| compound | symmetry | system | theory | remark | segregation energy per Cr atom from the bulk to the relaxed fracture surface (negative for an embrittler) [eV] | relative change in relaxed work of separation with respect to the pure crystal [%] | relaxed W_sep (total for the two surfaces) [J/m2] |
|---|---|---|---|---|---|---|---|
| CoSi₂ | No. 225 | brittle cleavage along a (111) sheet of Cr solutes occupying Co lattice sites, C1 fluorite type, Cr density 2.05 nm⁻² (1/4 planar primitive cells), cell kept neutral, split between atomic planes 1.53 Å apart, Si as the outermost layer on each side | RPBE on rescaled r²SCAN geometries | not checked against measurements | -0.47 | -5.7 | 2.48 |